DFT results

KSr2InBr6 in R3, I substituting for Br (site 1 of 2), 1 in 18 by r²SCAN+rVV10 -> substitution energy 0.56 eV
As2In7P2Sb3 in I-4m2, Bi_Sb (site 1 of 2), 1 of 6 replaced by BLYP+D3 (remark: doubtful: it includes the strain energy of another functional's geometry) -> substitution energy 0.35 eV
As4Cu4Sr3 in P-3m1, Ba_Sr (site 2 of 2), 1 of 9 replaced by r²SCAN+rVV10 -> substitution energy 0.25 eV
LaSbTeY in R3m, Pb_Sb, 1 of 7 replaced by HSE (remark: doubtful: it includes the strain energy of another functional's geometry) -> substitution energy 1.25 eV